First-principles data

According to r2SCAN, rhodium diffusion by exchange with a vacancy in Ti₂N (dititanium nitride) (#136) (replacing titanium, with a titanium-site vacancy as its partner) (remark: not checked against measurements; activation energies built on it missed their lab check) has a barrier to long-range 3D migration of 2.33 eV and an energy of the highest solute–vacancy exchange transition state above the lowest-energy solute–vacancy pair of 2.04 eV.
According to PBEsol on r2SCAN geometries, Y migration by the vacancy mechanism in TiAl3 (I4/mmm) (on Al's site, paired with a vacancy of Al) (remark: not checked against measurements; activation energies built on it missed their lab check) has a migration barrier within the (001) plane of 1.54 eV, an upper-bound activation energy for migration in three dimensions of 2.19 eV and an energy of the highest solute–vacancy exchange transition state above the lowest-energy solute–vacancy pair of 1.54 eV.
At the RPBE on r2SCAN geometries level, tantalum diffusion by exchange with a vacancy in intermetallic OsAl (#221) (replacing aluminum, with an aluminum-site vacancy as its partner) (remark: not checked against measurements; activation energies built on it missed their lab check) shows a barrier to long-range 3D migration of 4.68 eV and an energy of the highest solute–vacancy exchange transition state above the lowest-energy solute–vacancy pair of 4.68 eV.
At the PBEsol level, diffusion of the pair of substitutional Si and a vacancy on Al sites along the Σ5 (310)[001] symmetric tilt grain boundary in θ-CuAl2 (remark: not checked against measurements) shows a diffusion barrier along [001] of 1.36 eV, a diffusion barrier along [13̄0] of 1.81 eV, a minimum migration barrier over directions, relative to the bulk value of 0.59 eV and a migration barrier in the easiest direction minus the bulk's, plus the segregation energy of -0.49 eV.
According to optB86b-vdW on r2SCAN geometries, yttrium diffusion by exchange with a vacancy in TiN (titanium nitride) (#225) (replacing titanium, with a titanium-site vacancy as its partner) (remark: not checked against measurements; activation energies built on it missed their lab check) has a barrier to long-range 3D migration of 3.62 eV and an energy of the highest solute–vacancy exchange transition state above the lowest-energy solute–vacancy pair of 3.59 eV.
At the r2SCAN level, Zr migration by the vacancy mechanism in RuAl (Pm-3m) (on Al's site, paired with a vacancy of Al) (remark: not checked against measurements; a structure wasn't relaxed in its final electronic state; an upper bound; activation energies built on it missed their lab check) shows a barrier to long-range 3D migration of 3.42 eV and an energy of the highest solute–vacancy exchange transition state above the lowest-energy solute–vacancy pair of 3.28 eV.
At the r2SCAN level, magnesium diffusion by exchange with a vacancy in intermetallic ScAl (#221) (replacing scandium, with a scandium-site vacancy as its partner) (remark: not checked against measurements; the whole cell distorts, so it may depend on the cell's size; an upper bound; activation energies built on it missed their lab check) shows a barrier to long-range 3D migration of 1.64 eV and an energy of the highest solute–vacancy exchange transition state above the lowest-energy solute–vacancy pair of 1.41 eV.
According to RPBE, diffusion of the Al vacancy along the coincidence interface of RuAl(110) with N-terminated TiN(111) (13:21 heterointerface supercell, azimuthal angle 11.3°, misfit strain of 1.7% and -1.2% accommodated in TiN) (remark: the same calculation in r2SCAN missed its lab check; an idealized interface; not relaxed in its magnetic state) has a diffusion barrier along [001] of 2.55 eV, a diffusion barrier along [11̄0] of 2.55 eV, a minimum migration barrier over directions, relative to the bulk value of 0.07 eV and a migration barrier in the easiest direction minus the bulk's, plus the segregation energy of -1.72 eV.
According to optB86b-vdW on r2SCAN geometries, interstitial iron diffusion in CoSi₂ (cobalt disilicide) (#225) (remark: not checked against measurements) has a barrier to long-range 3D migration of 2.91 eV and a solution energy at the highest saddle point, relative to bulk Fe of 2.21 eV.
According to RPBE, diffusion of the pair of substitutional Al and a vacancy on Ti sites along the (131) twin boundary in C54 TiSi2 (taking a as the shortest and c as the longest cell axis) (remark: not checked against measurements; a path might leave an antisite behind; a lower path may exist) has a diffusion barrier along [101̄] of 3.47 eV, an activation energy for in-plane migration normal to [101̄] of 4.28 eV, a minimum migration barrier over directions, relative to the bulk value of -0.29 eV and a migration barrier in the easiest direction minus the bulk's, plus the segregation energy of -1.82 eV.
According to PBEsol, interstitial boron diffusion in fluorite calcium fluoride (path: the lowest for long-range travel, charge -1) (remark: not checked against measurements) has a migration energy of 1.13 eV.
At the optB86b-vdW on r2SCAN geometries level, platinum diffusion by exchange with a vacancy in Ni₂Si (dinickel silicide) (#62) (substitutional on the Ni site, paired with a Ni vacancy, b < a < c setting) (remark: not checked against measurements; activation energies built on it missed their lab check) shows a diffusion barrier along [010] of 1.30 eV, an upper bound on E_m for in-plane migration in (100) of 1.35 eV, an upper-bound activation energy for migration in three dimensions of 1.62 eV and an energy of the highest solute–vacancy exchange transition state above the lowest-energy solute–vacancy pair of 1.00 eV.
According to PBEsol on r2SCAN geometries, Mn migration by the vacancy mechanism in Nb2N (P-31m) (on Nb's site, paired with a vacancy of Nb) (remark: not checked against measurements; activation energies built on it missed their lab check) has a migration barrier within the (001) plane of 2.65 eV, an upper-bound activation energy for migration in three dimensions of 3.26 eV and an energy of the highest solute–vacancy exchange transition state above the lowest-energy solute–vacancy pair of 2.28 eV.
At the DD-PBE0 level, diffusion of the O self-interstitial along the (10-14) twin boundary in corundum Al2O3 (charge state q = 0) (remark: the same calculation in r2SCAN missed its lab check) shows a diffusion barrier along [1̄21̄0] of 2.43 eV, a diffusion barrier along [2̄021] of 2.43 eV, a minimum migration barrier over directions, relative to the bulk value of 0.77 eV and a migration barrier in the easiest direction minus the bulk's, plus the segregation energy of -1.40 eV.
At the RPBE on r2SCAN geometries level, antimony diffusion by exchange with a vacancy in Rh (rhodium) (#225) (replacing rhodium, with a rhodium-site vacancy as its partner) (remark: not checked against measurements) shows a barrier to long-range 3D migration of 1.80 eV, an energy of the highest solute–vacancy exchange transition state above the lowest-energy solute–vacancy pair of 0.80 eV and a solute–vacancy binding energy (positive = attractive) of 0.45 eV.
At the PBEsol on r2SCAN geometries level, Cr migration by the vacancy mechanism in NiAl (Pm-3m) (on Al's site, paired with a vacancy of Al) (remark: not checked against measurements; activation energies built on it missed their lab check) shows a barrier to long-range 3D migration of 2.38 eV and an energy of the highest solute–vacancy exchange transition state above the lowest-energy solute–vacancy pair of 2.38 eV.